Simulation summary

formula & space group & case & method & remark & result \\
\hline
CoNi2Pt2Pd & I-4m2 & - & DFT (PBEsol) & - & formation energy per atom -0.04 eV atom⁻¹ \\
As5 Ca2 Ir8 La2 P3 & Imm2 & - & r2SCAN meta-GGA & - & density of electronic states g(E) within roughly 0.4 eV on either side of the Fermi level 0.431 states/eV per atom \\
cubic scandium(III) fluoride & - & Pb replacing Sc, 1 in 8 & r²SCAN+rVV10 & - & total spin magnetic moment of the cell 1 μB; highest spin magnetic moment among all atomic sites 0.261 μB \\
alpha-diarsenic triselenide & - & I replacing Se (site 2 of 3), 1 in 24 & DFT-LDA & doubtful: it includes the strain energy of another functional's geometry & energy of substitution 0.26 eV \\
V2HfMoO8 & Cmm2 & (100) surface, 9.8 Å film & PET-OMat-S (machine-learned potential) & - & surface formation energy 0.87 J/m² \\
Ca1 Mg1 O8 Sc4 & R3m & - & r²SCANh & - & computed largest Eg near the Fermi energy 5.327 eV; computed ε(lowest unoccupied) − ε(highest occupied) 5.327 eV \\
In3 Ni1 & P4₂/mnm & - & r²SCAN-L & doubtful: the average over energy may be far from the value at the Fermi level itself, and can even change the other way & density of electronic states g(E) within roughly 0.4 eV on either side of the Fermi level 0.481 states/eV per atom \\
Ba1 Mg3 & Fm-3m & (110)-oriented surface, 22.0 Å film & vdW-DF-cx & - & density of electronic states g(E) within roughly 0.2 eV on either side of the Fermi level 0.694 states/eV per atom \\